Computed values

* MgO, B substitutional on Mg (B_{Mg}), charge 0, spin 1/2, about C3v symmetry, nucleus: Mg with 6 O at 2.03 to 2.12 Å and 1 B at 2.53 Å, 2.53 Å from the atom with the most spin, mean of 3 alike: PBEsol on HSE06 geometries (remark: the isotropic part lacks core polarization) ²⁵Mg Fermi contact term a_iso -6.46 MHz, anisotropic ²⁵Mg hyperfine coupling constant b (A∥ = a + 2b) -0.13 MHz